rhodium in Fm-3m, cubic, Os substituting for Rh at the (111) coherent twin boundary by DFT (r2SCAN) -> net atomic charge of Os from Bader analysis, site nearest the fault plane 0.17 e, distance between osmium and its closest atom, for Os on the site nearest the fault plane 2.664 Å, Q_Bader(Os), far from the fault 0.18 e, shortest interatomic distance to Os at a site far from the fault 2.669 Å, defect relaxation volume away from the fault, in the bulk-like region 0.2 Å3
gaseous osmium tetroxide (OsO4), Os atom (bonded to 4 O), isolated molecule by r2SCAN on r2SCAN+rVV10 geometries -> initial-state Bader charge of Os (no core hole) 2.54 e, Os Bader charge (core-hole state, incl. hole charge) 2.12 e